Computed values

## KTl3Zn2B4O10 (space group P-1, no. 2)
r²SCAN, from the elastic constants results
longitudinal sound speed of a polycrystal: 2.53 km/s
shear sound speed of a polycrystal: 1.17 km/s
Debye temperature from the elastic constants: 147 K

## Ba3HgFe4(SO4)8 (space group P-3, no. 147)
r²SCAN+U results
shear modulus: 28 GPa
Young's modulus: 69 GPa